Calculated properties

NaFeF3 in Pnma, (001) surface, 8.1 Å film / HSE06 hybrid DFT / mean distance to the nearest neighbour: 2.044 Å / distance between the film's outermost nuclei: 7.401 Å / shortest distance between two atoms: 1.899 Å
AgCaGeNi in P4/nmm, (100) slab, 3.9 Å thick / r2SCAN meta-GGA / mean distance to the nearest neighbour: 2.478 Å / distance between the film's outermost nuclei: 2.864 Å / shortest distance between two atoms: 2.217 Å
BMg$_{2}$ in C2/m, (100) slab, 10.8 Å thick / r2SCAN meta-GGA / mean distance to the nearest neighbour: 2.392 Å / distance between the film's outermost nuclei: 10.87 Å / shortest distance between two atoms: 1.726 Å
As$_{5}$Sc$_{4}$Ti in I4/m, (100) slab, 8.4 Å thick / r2SCAN meta-GGA / mean distance to the nearest neighbour: 2.593 Å / distance between the film's outermost nuclei: 8.060 Å / shortest distance between two atoms: 2.434 Å
Ba4MgIn in P4/mmm, (110) surface, 6.0 Å film / r2SCAN meta-GGA / mean distance to the nearest neighbour: 3.527 Å / distance between the film's outermost nuclei: 3.231 Å / shortest distance between two atoms: 3.479 Å
OPb$_{2}$Ti$_{6}$ in P$\bar{3}$m1, (10$\bar{1}$0) slab, 20.6 Å thick / r2SCAN meta-GGA / mean distance to the nearest neighbour: 2.289 Å / distance between the film's outermost nuclei: 19.27 Å / shortest distance between two atoms: 2.011 Å
Mo$_{2}$RuV$_{3}$ in Cmmm, (010) slab, 19.2 Å thick / r2SCAN meta-GGA / mean distance to the nearest neighbour: 2.580 Å / distance between the film's outermost nuclei: 17.20 Å / shortest distance between two atoms: 2.509 Å
IrRuSc$_{2}$, (110) thin film, thickness ≈ 9 Å, Pt substituted for the outermost Ir / DFT (PBEsol) / mean distance to the nearest neighbour: 2.703 Å / height between the outermost atoms: 6.803 Å / distance from a replaced site to the nearest atom of the rest of the film: 2.679 Å
La$_{2}$Rh in R$\bar{3}$m, (11$\bar{2}$0) slab, 10.6 Å thick / r2SCAN meta-GGA / mean distance to the nearest neighbour: 2.763 Å / distance between the film's outermost nuclei: 8.265 Å / shortest distance between two atoms: 2.726 Å
LiYbPb, (11-20) film, about 10 Å thick, with Na for the outermost Li / DFT (PBEsol) / mean distance to the nearest neighbour: 2.938 Å / height between the outermost atoms: 9.283 Å / distance from a replaced site to the nearest atom of the rest of the film: 3.019 Å
Fe$_{3}$PdPt$_{2}$, (101) thin film, approximately 10 Å in thickness, {301}-oriented in the parent tetragonal frame, cobalt in place of the outermost platinum / DFT (PBEsol) / mean distance to the nearest neighbour: 2.498 Å / height between the outermost atoms: 9.207 Å / distance from a replaced site to the nearest atom of the rest of the film: 2.356 Å
Se$_{6}$TaTiZr in R3, 2D sheet, 1 layer thick / r2SCAN+D3(BJ) / mean distance to the nearest neighbour: 2.591 Å / height between the outermost atoms: 3.152 Å / lattice constant a: 6.254 Å
NSnTi$_{2}$ in P6$_{3}$/mmc, (11$\bar{2}$0) slab, 4.7 Å thick / r2SCAN meta-GGA / mean distance to the nearest neighbour: 2.202 Å / distance between the film's outermost nuclei: 3.193 Å / shortest distance between two atoms: 1.949 Å
Ti2VSn2S10 in C2/m, sheet, 1 layer / r2SCAN+D3(BJ) / mean distance to the nearest neighbour: 2.417 Å / height between the outermost atoms: 3.180 Å / lattice constant a: 3.518 Å / lattice constant b: 30.28 Å
C$_{5}$Nb$_{2}$Ta$_{4}$ in C2/m, (110) slab, 13.5 Å thick / r2SCAN meta-GGA / mean distance to the nearest neighbour: 2.107 Å / distance between the film's outermost nuclei: 12.45 Å / shortest distance between two atoms: 2.010 Å
InKS in Cmcm, (001) slab, 15.0 Å thick / r2SCAN meta-GGA / mean distance to the nearest neighbour: 2.775 Å / distance between the film's outermost nuclei: 12.44 Å / shortest distance between two atoms: 2.598 Å